Computed values

Crystal; Space group; Theory; Volume [Å³/atom]
Pd9CoV2; #123; DFT-r2SCAN; 14.5